First-principles data

amorphous InGaZnO4 cooled from the melt at 270 K/ps, In atom (neighbours O at 2.06, 2.07, 2.28, 2.29 and 2.40 Å; nearest metal Ga at 3.21 Å; 1.85 Å from the defect) at an O vacancy (charge +2; the missing O was bonded to 1 In, 1 Ga and 1 Zn; nearest metals In at 1.9 Å, Zn at 2.0 Å, Ga at 2.5 Å, Ga at 3.1 Å and Ga at 3.3 Å); HSE06 ΔSCF on r²SCAN geometries (remark: not checked against measurements; a learned potential made the glass; without the cell's charged background, about 0.2 eV higher per unit of positive charge); In 3d BE shift vs. mean In BE of the defect-free film 0.39 eV